Simulation summary

TlGeF3 (space group No. 11); rev-vdW-DF2 (remark: doubtful); CBM effective mass: 0.91 m0
RbMnSb (space group No. 129), zinc-on-manganese substitution (Zn_Mn), under -1.5% of biaxial strain in the (001) plane (on the ordered crystal's own axes), 1 in 8; SCAN; net spin magnetisation per cell: 5 μ_B; largest local spin magnetic moment μ_spin: 4.139 μ_B
MoSi2-type Hf2Cu (space group No. 139), neutral hafnium-on-copper antisite defect (Hf_Cu), 27-atom cell, Hf-rich; DFT (PBEsol); energy of formation: 1.9 eV
WMo2S3Se3 (space group No. 8), neutral interstitial copper atom (Cu_i), 27-atom cell; PBE+D3(BJ); calculated maximum gap around the Fermi energy: 0.598 eV; calculated E_gap (HOMO-LUMO): 0.000 eV